Computed values

transition-state theory on rev-vdW-DF2//r2SCAN+rVV10 gives the reaction [C4H9S]* + Zr(NMe2)4 → NMe2* + [C4H9S]Zr(NMe2)3 (Zr(NMe2)4 = tetrakis(dimethylamido)zirconium) at a full inhibitor layer of butanethiol (bound by BuSH → C4H9S* + ½ H2; 5.6 per nm²), less one molecule per cell, on bare TiN(100) (1.78 nm² cell, gas at 10 Pa) (remark: not checked against measurements; a higher saddle may lie on the way; from a constrained structure, not a true saddle; other bonds change too; the reference layer relaxed to a lower form; with estimated vibrations) a log kb (base 10, backward reaction, s⁻¹) at 250 °C of 0.3.
transition-state theory on optB88-vdW//r2SCAN+rVV10 predicts that the reaction Hf(NMe2)4 → C8H23HfN4* + H* (by C-H scission; Hf(NMe2)4 = tetrakis(dimethylamido)hafnium) at a full inhibitor layer of ethanethiol (bound by EtSH → C2H5S* + ½ H2; 6.3 per nm²), less one molecule per cell, on clean Ru(0001) surface (1.57 nm² slab cell, gas phase at 10 Pa) (remark: not checked against measurements; a product has no bond to the surface, and might desorb; with estimated vibrations) has a log kb (base 10, backward reaction, s⁻¹) at 250 °C of 6.1.